Simulation summary

At the transition-state theory on ωB97M-V//r²SCAN+rVV10 level, the ligand transfer F* + SiHCl(CH3)2 → H* + SiFCl(CH3)2, which hands H to a top Si atom (originally bonded to 3 O and 1 F) on α-cristobalite SiO2(101) with an F coverage of 4.9 nm⁻² (surface area of 1.63 nm² per cell) (remark: r2SCAN+rVV10 missed its lab check on barriers) shows a log10 of the pseudo-first-order rate constant in s⁻¹ per free site, from the gas at 1 Torr and 150 °C of -17.5, a log10 of the pseudo-first-order rate constant in s⁻¹ per free site, from the gas at 1 Torr and 250 °C of -14.1, a log10 of the pseudo-first-order rate constant in s⁻¹ per free site, from the gas at 1 Torr and 350 °C of -11.7, a log10(k/s⁻¹) from the adsorbed state at 150 °C of -10.4, a log10(k/s⁻¹) from the adsorbed state at 250 °C of -6.2 and a log10(k/s⁻¹) from the adsorbed state at 350 °C of -3.4.